Simulation summary

r²SCAN predicts that rhombohedral Al2Bi3Ga3O12 (R3) has a calculated band gap of 2.29 eV. r²SCAN gives a (010)-oriented monoclinic AlGa4InN6 surface (Cm) (9.8-Å-thick slab) a calculated band gap of 2.10 eV. WC gives a (11-20) film of Y2ScAlO6 (about 8 Å thick, with S for the outermost O) a calculated band gap of 3.08 eV. HSE06@PBE gives orthorhombic Sn2AsBr (Pmn2_1) a calculated band gap of 0.60 eV. r2SCAN+SOC gives the (110) surface of HfTiSi2 (Pmc21) (9.0 Å film) a calculated band gap of 0.00 eV. PBE gives a (11-20)-oriented O3-CoLiO2 surface (4.2-Å-thick slab) a calculated band gap of 0.00 eV. PBEsol predicts that a (001)-cut slab of KI (~11 Å thick, outermost K replaced by Na) has a calculated band gap of 3.34 eV. PBE predicts that a (100)-oriented monoclinic ordered Ge0.4Si0.6 surface (C2/m) (H-terminated 17.1 Å slab) has a calculated band gap of 0.83 eV. HSE06@PBE predicts that tetragonal Hf2AlRbS6 (P4/mmm) has a calculated band gap of 1.27 eV. PBE+D3(BJ) predicts that monoclinic ordered InAl0.5Ga0.5O3 (Pm) has a calculated band gap of 1.61 eV. PBE gives rhombohedral Cr3VTe6 (R-3) a calculated band gap of 0.00 eV. rSCAN predicts that the (001) surface of LiScO2 (P41212) (9.9 Å film) has a calculated band gap of 3.89 eV.